| compound | case | functional | remark | initial-state σ(ΔE$_{B}$) of In 1s across atoms [eV] | lowest initial-state In 1s BE shift relative to the site average [eV] | maximum ΔE$_{B}$(In 1s) (initial-state, relative to the atoms' mean) [eV] |
|---|---|---|---|---|---|---|
| amorphous In-Zn oxide (In:Zn = 1:3) | 18 In atoms, defect-free, quenched sample 5 | DFT (r2SCAN) | not checked against measurements; a learned potential made the glass | 0.21 | -0.57 | 0.36 |